Calculations on tetragonal Al3Rh2Fe in No. 123 with SCAN yield a DOS near E_F (about ±0.2 eV) of 0.297 states/eV per atom.
With r2SCAN+rVV10, we obtain for monoclinic Ni2VSe6 in No. 12 a DOS near E_F (about ±0.2 eV) of 0.383 states/eV per atom, a near-E_F spin polarization of 44.33 % and a maximum spin magnetic moment on a single atom of 1.579 Bohr magnetons.
Calculations on V5Cr3 in P4/mmm with DFT (r2SCAN) yield a DOS near E_F (about ±0.2 eV) of 1.153 states/eV per atom.
Calculations on orthorhombic Ag4Au3 in No. 71 (uniaxially strained by +1.5% along [100]) with DFT (r2SCAN) yield a DOS near E_F (about ±0.2 eV) of 0.246 states/eV per atom, a total energy per atom referenced to zero strain of 0.799 meV/atom and a uniaxial tensile stress (negative in compression) of 1.046 GPa.
Calculations on hexagonal SnIn2As in No. 194 with hybrid DFT (HSE06) yield a DOS near E_F (about ±0.2 eV) of 0.347 states/eV per atom, a Voigt–Reuss–Hill shear modulus of 25.28 GPa, a polycrystalline Young's modulus (Hill) of 65.12 GPa, a C11 of 82.23 GPa, a C12 of 40.03 GPa and a C13 of 31.06 GPa.
Calculations on rhombohedral Cu5Ag2 in No. 166 with vdW-DF-C09 yield a DOS near E_F (about ±0.2 eV) of 0.281 states/eV per atom.
With rev-vdW-DF2, we obtain for tetragonal ordered CdSe0.5Te0.5 in No. 129 a DOS near E_F (about ±0.2 eV) of 0.355 states/eV per atom.
Calculations on rhombohedral AlW6Nb in No. 166 with DFT (r2SCAN) yield a DOS near E_F (about ±0.2 eV) of 0.576 states/eV per atom, a Voigt–Reuss–Hill shear modulus of 110.7 GPa, a polycrystalline Young's modulus (Hill) of 291.9 GPa, a C11 of 433.8 GPa, a C12 of 205.8 GPa and a C13 of 172.0 GPa.
With DFT (PBEsol), we obtain for NbNi7 in Fm-3m a DOS near E_F (about ±0.2 eV) of 1.274 states/eV per atom, a near-E_F spin polarization of -22.62 % and a maximum spin magnetic moment on a single atom of 0.336 Bohr magnetons.
Calculations on Ti3TaC2N2 in R-3m (+2.25% biaxial strain in the (10-10) plane, other dimensions held) with DFT (r2SCAN) yield a DOS near E_F (about ±0.2 eV) of 0.359 states/eV per atom.
With r2SCAN+rVV10, we obtain for cubic ZnCr4Mo in No. 216 a DOS near E_F (about ±0.2 eV) of 0.392 states/eV per atom.
With DFT-LDA, we obtain for monoclinic SnZnS in No. 11 (at the lattice parameters of HgSnS) a DOS near E_F (about ±0.2 eV) of 0.252 states/eV per atom.
With DFT (r2SCAN), we obtain for orthorhombic Al2B3As3Sb2 in No. 44 (uniaxially strained by +3% along [010]) a DOS near E_F (about ±0.2 eV) of 0.094 states/eV per atom, a total energy per atom referenced to zero strain of 7.921 meV/atom and a uniaxial tensile stress (negative in compression) of 4.013 GPa.
With DFT-LDA, we obtain for orthorhombic CuSbS in No. 31 a DOS near E_F (about ±0.2 eV) of 0.344 states/eV per atom.
Calculations on orthorhombic NiTa3 in No. 65 (external pressure of 8 GPa) with MGGAC yield a DOS near E_F (about ±0.2 eV) of 0.933 states/eV per atom and an average v_F of 3.852 10⁵ m/s.
With HISS, we obtain for orthorhombic VB4 in No. 71 a DOS near E_F (about ±0.2 eV) of 0.241 states/eV per atom, a Voigt–Reuss–Hill shear modulus of 258.3 GPa, a polycrystalline Young's modulus (Hill) of 595.9 GPa, a ν_VRH of 0.153, a polycrystalline longitudinal elastic wave velocity v_l of 12.40 km/s and a transverse elastic wave velocity in the polycrystal of 7.937 km/s.